First-principles data

[HSE06+SOC] rhombohedral Bi2Ge3Te6 in #166: S_undoped(300 K) with DOS scattering = 225 μV/K, S_undoped(600 K) with DOS scattering = -42 μV/K, S_undoped(900 K) with DOS scattering = -91 μV/K